DFT results

## S on Si's site with added H near the interface of SiO2 on Si(001) (model 3), 3.7 Å into the Si from interface 1
r2SCAN results
remark: one site in one model; this method missed its lab check
Si-H bond length (charge state +1): 1.474 Å
harmonic Si-H stretch wavenumber (charge state +1): 2260 cm-1
anharmonic Si-H stretch wavenumber (charge state +1): 2189 cm-1
harmonic Si-D stretch wavenumber (charge state +1): 1626 cm-1
anharmonic Si-D stretch wavenumber (charge state +1): 1589 cm-1

## P on Si's site with added H near the interface of Si4O5N2 on Si(001), 7.7 Å into the Si from interface 1
r2SCAN results
remark: one site in one model; this method missed its lab check
Si-H bond length (charge state 0): 1.589 Å
harmonic Si-H stretch wavenumber (charge state 0): 1508 cm-1
anharmonic Si-H stretch wavenumber (charge state 0): 1382 cm-1
harmonic Si-D stretch wavenumber (charge state 0): 1085 cm-1
anharmonic Si-D stretch wavenumber (charge state 0): 1018 cm-1